First-principles data

Calculations on SbTaO4 (I41/a) with r2SCAN meta-GGA yield a density ρ of 8.000 g/cc, a mean NN distance of 1.963 Å, an a-axis lattice constant of 5.244 Å, a lattice parameter c of 11.07 Å and a mean distance between the antimony site and the 8 closest atoms of 2.389 Å. Experiment gives SbTaO4 (stibiotantalite, Pna21) a density of 7.5 g/cm³ (single crystal, specific gravity).